DFT results

With r²SCAN molecular dynamics, we obtain for the recoil ejection of InF from the surface of amorphous InGaZnO4 with 2 F substituted for each O at 0.9 per nm², from the bare surface (kick along the outward normal to the group InF as a whole with ligands that it shared with its neighbours, which has 3 In-O and 1 F-Ga bonds to the surface and whose In lies 1.10 Å below the highest atom, 1.16 nm² cell at 0 K, one trajectory after a recoil of 13.1 eV) (remark: a learned potential made the glass) a magnetisation integrated within the InF group's atomic spheres at t = 132.43 fs of 0.32 Bohr magnetons and a magnetisation integrated within the InF group's atomic spheres at t = 174.42 fs of 0.12 Bohr magnetons.